1. CoSi(100) slab with one N atom substituted at the Si site 3.0 Å below its Co/Si-terminated surface, N relaxes off the site: RPBE on rescaled rev-vdW-DF2 geometries (remark: the same calculation in rev-vdW-DF2 missed its lab check on pure metals; run without spin, though it may be magnetic) seg. energy (ref. like site at depth 4.4 Å, negative favors this site) -0.37 eV
2. Ru (space group P6_3/mmc), O interstitial at the (0001) I2 stacking fault: r²SCAN (remark: not checked against measurements) segregation energy at the lowest-energy site in the fault (negative = bound) -1.154 eV
3. SiC (space group P6_3mc), one Te atom replacing one Si atom at the (0001)-plane stacking fault SF(4,1), 4H polytype, Zhdanov numbers counted towards the Si face, charge 0: PBEsol on rescaled r2SCAN geometries (VASP) (remark: not checked against measurements) ΔE_seg = E(site nearest fault plane) − E(bulk hexagonal site) -0.298 eV, minimum segregation energy near the stacking fault (bulk h-site reference, negative for binding) -0.340 eV
4. Ag (space group Fm-3m), Ti_Ag at the (111) intrinsic stacking fault: RPBE on r2SCAN geometries (remark: not checked against measurements) segregation energy at the site closest to the fault plane (negative = bound) 0.033 eV, E_seg at the most stable site near the fault, negative for binding 0.004 eV
5. Re (space group P6_3/mmc), He interstitial at the (0001) I2 stacking fault: RPBE on r2SCAN geometries (remark: not checked against measurements) segregation energy at the lowest-energy site in the fault (negative = bound) 0.035 eV, E_seg at the most stable site near the fault, negative for binding 0.004 eV
6. O in place of one Si atom in the top plane of the Ni/Si-terminated NiSi(111) surface, axes b < a < c, O relaxes off the site: RPBE on rescaled rev-vdW-DF2 geometries (remark: the same calculation in rev-vdW-DF2 missed its lab check on pure metals; reference state: a whole plane shifted sideways, so it may depend on the slab's size) seg. energy (ref. like site at depth 4.9 Å, negative favors this site) -2.66 eV
7. GaN (gallium nitride) (space group P6_3mc), O_N at the (11-20) prismatic stacking fault, with a shift of 1/2[1-101], charge +1: r²SCAN (remark: not checked against measurements) segregation energy at the site closest to the fault plane (negative = bound) -0.319 eV
8. ZnSe (space group F-43m), Sb on Se's site at the coherent twin boundary on (111), a rotation twin, charge -1: r²SCAN (remark: not checked against measurements) dopant segregation energy at the site closest to the fault plane, taken from the side of the polar fault with the lower dopant energy, negative values meaning segregation is favored 0.008 eV, dopant segregation energy at the most favorable site near the fault, taken from the side of the polar fault with the lower dopant energy, negative values meaning segregation is favored 0.005 eV
9. InP (indium phosphide) (space group F-43m), S_P at the (111) intrinsic stacking fault, charge +1: HSE06 on r2SCAN geometries (VASP) (remark: not checked against measurements; uncertain by about 0.005 eV from the potential step across the fault) dopant segregation energy at the site closest to the fault plane, taken from the side of the polar fault with the lower dopant energy, negative values meaning segregation is favored 0.009 eV, dopant segregation energy at the most favorable site near the fault, taken from the side of the polar fault with the lower dopant energy, negative values meaning segregation is favored -0.008 eV
10. Cu (space group Fm-3m), V_Cu at the (111) ISF: RPBE on r2SCAN geometries (remark: not checked against measurements) segregation energy at the site closest to the fault plane (negative = bound) -0.009 eV
11. TiN (space group Fm-3m), Zr on Ti's site at the top of the slip by 1/2[1-10] on (110): PBEsol on r2SCAN geometries (remark: not checked against measurements) segregation energy at the site closest to the fault plane (negative = bound) 0.006 eV, E_seg at the most stable site near the fault, negative for binding -0.002 eV
12. Hf (space group P63/mmc), Sc on Hf's site at the I2 stacking fault on (0001): RPBE on r2SCAN geometries (remark: not checked against measurements) segregation energy at the site closest to the fault plane (negative = bound) 0.102 eV, E_seg at the most stable site near the fault, negative for binding 0.033 eV
13. one Sb atom filling a single Zr vacancy 1.1 Å beneath the Si-terminated (021) facet of ZrSi2, axes c < a < b, Sb relaxes off the site: BEEF-vdW on rescaled rev-vdW-DF2 geometries (remark: the same calculation in rev-vdW-DF2 missed its lab check on pure metals; reference state: metastable, as a structure with a displaced host atom lies lower) seg. energy (ref. like site at depth 4.6 Å, negative favors this site) -2.10 eV
14. AlAs (aluminum arsenide) (space group F-43m), Te_As at the (111) intrinsic stacking fault, charge +1: r²SCAN (remark: not checked against measurements) dopant segregation energy at the site closest to the fault plane, taken from the side of the polar fault with the lower dopant energy, negative values meaning segregation is favored 0.013 eV, dopant segregation energy at the most favorable site near the fault, taken from the side of the polar fault with the lower dopant energy, negative values meaning segregation is favored -0.008 eV
15. GaAs (gallium arsenide) (space group F-43m), interstitial Cu at the (111) extrinsic stacking fault, charge +1: r2SCAN (VASP) (remark: not checked against measurements; uncertain by about 0.005 eV from the potential step across the fault) ΔE_seg (most stable site in or adjacent to the polar fault vs. the side where the guest is lower in energy, < 0 if bound) -0.051 eV
16. one F atom filling a single Ni vacancy 1.4 Å beneath the Al-terminated (100) facet of NiAl, F relaxes off the site: r2SCAN+rVV10 on rescaled rev-vdW-DF2 geometries (remark: the same calculation in rev-vdW-DF2 missed its lab check on pure metals; metastable, as the impurity lies over 1 eV lower away from the site) seg. energy (ref. like site at depth 4.3 Å, negative favors this site) -0.06 eV
17. W (space group Im-3m), Sb_W at the unstable stacking fault along the 1/2[1-11] slip path on (110): PBEsol on r2SCAN geometries (remark: not checked against measurements) segregation energy at the site closest to the fault plane (negative = bound) -1.099 eV
18. C (space group Fd-3m), Ge_C at the (111) intrinsic stacking fault, charge 0: r2SCAN (VASP) (remark: not checked against measurements) segregation energy at the site closest to the fault plane (negative = bound) -0.506 eV, Δγ per 1% of sites (dilute random solution estimate) -16.7 mJ/m²
19. ZnO (zinc oxide) (space group P6_3mc), He on an interstitial site at the growth-type I1 stacking fault on (0001), charge 0: r²SCAN (remark: not checked against measurements) segregation energy at the lowest-energy site in the fault (negative = bound) 0.279 eV, E_seg at the most stable site near the fault, negative for binding -0.001 eV
20. Sn in place of one Rh atom 1.2 Å below the Rh(110) surface: r2SCAN+rVV10 on rescaled rev-vdW-DF2 geometries (remark: the same calculation in rev-vdW-DF2 missed its lab check on pure metals; reference state: run without spin, though it may be magnetic) seg. energy (ref. like site at depth 5.2 Å, negative favors this site) -0.68 eV
21. Ir (space group Fm-3m), lithium on an iridium site at a coherent twin boundary (CTB) on (111): PBEsol on r2SCAN geometries (remark: not checked against measurements) segregation energy at the site closest to the fault plane (negative = bound) -0.233 eV
22. Ti (space group P6_3/mmc), Fe replacing Ti at the I2 fault, (0001) plane,: PBEsol on r2SCAN geometries (remark: not checked against measurements) segregation energy at the site closest to the fault plane (negative = bound) -0.132 eV
23. BN (space group F-43m), interstitial H at the intrinsic stacking fault on (111), charge +1: HSE06 on r2SCAN geometries (remark: not checked against measurements) minimum segregation energy over sites in the planar fault, for the side of the polar fault on which the defect has the lower energy, negative if bound to the fault -0.153 eV
24. Nb (space group Im-3m), yttrium on a niobium site at a coherent twin boundary (CTB) on (112), after sliding sideways from the ideal structure: RPBE on r2SCAN geometries (remark: not checked against measurements; the reference site may not be converged) segregation energy at the site closest to the fault plane (negative = bound) -0.204 eV
25. AlN (aluminum nitride) (space group P6_3mc), Mg replacing Al at the I1 fault, (0001) plane,, charge -1: PBEsol on r2SCAN geometries (remark: not checked against measurements) dopant segregation energy at the site closest to the fault plane, taken from the side of the polar fault with the lower dopant energy, negative values meaning segregation is favored 0.206 eV, dopant segregation energy at the most favorable site near the fault, taken from the side of the polar fault with the lower dopant energy, negative values meaning segregation is favored 0.008 eV
26. Al (space group Fm-3m), Ni_Al at the (111) intrinsic stacking fault: RPBE on rescaled r2SCAN geometries (VASP) (remark: not checked against measurements) segregation energy at the site closest to the fault plane (negative = bound) 0.070 eV, E_seg at the most stable site near the fault, negative for binding -0.046 eV
27. substitutional Ta on one Si site 1.5 Å below the Si-terminated IrSi(011) surface, axes b < a < c: RPBE on rescaled rev-vdW-DF2 geometries (remark: the same calculation in rev-vdW-DF2 missed its lab check on pure metals; a whole plane shifted sideways, so it may depend on the slab's size; reference state: a whole plane shifted sideways, so it may depend on the slab's size) seg. energy (ref. like site at depth 4.5 Å, negative favors this site) 0.09 eV
28. InN (indium nitride) (space group P6_3mc), Sc replacing In at the I2 fault, (0001) plane,, charge 0: HSE06 on r2SCAN geometries (remark: not checked against measurements) segregation energy at the site closest to the fault plane (negative = bound) 0.050 eV, E_seg at the most stable site near the fault, negative for binding 0.005 eV
29. Mo (space group Im-3m), Sc on Mo's site at the top of the slip by 1/2[11-1] on (112): r²SCAN (remark: not checked against measurements; the reference site may not be converged) segregation energy at the site closest to the fault plane (negative = bound) -0.315 eV